According to r2SCAN ΔSCF on r2SCAN+rVV10 geometries, a surface Si atom (bonded to O and 2 C, and to C of the adsorbate; 1.4 Å below the adsorbate-free surface's top heavy atom) beside reacted 3-hexyne (turned into C7H13 (with CH3 from the slab, on Si)) on trimethylsilylated α-cristobalite SiO2(101) (2.4 OSiMe3/nm², 2.4 OH/nm²) (adsorption density 0.61 nm⁻²) (remark: its lab check passed, but had no case like this; one of several forms of this termination; other products may be lower) has a Si 2p3/2 core-level binding energy (CLBE, from the surface's pre-adsorption vacuum level, aligned to one measured peak) of 105.41 eV, a Si 2p3/2 CLS relative to the substrate component of -2.43 eV, an initial-state term of ΔEB(Si 2p3/2) relative to the substrate line of -1.87 eV and a ΔBE_final(Si 2p3/2) vs. substrate peak of -0.56 eV.

At the HSE06 ΔSCF on r2SCAN+rVV10 geometries level, a surface Si atom (bonded to 3 Si, and to Si of the adsorbate; 0.4 Å below the adsorbate-free surface's top heavy atom; one of 2 alike) beside intact adsorbed SiH2 on pristine p(2×2)-reconstructed Si(100) with buckled dimers (adsorption density 0.85 nm⁻²) (remark: its lab check passed, but had no case like this) shows a Si 2p3/2 core-level binding energy (CLBE, from the surface's pre-adsorption vacuum level, aligned to one measured peak) of 104.00 eV and a Si 2p3/2 CLS relative to the substrate component of -0.29 eV.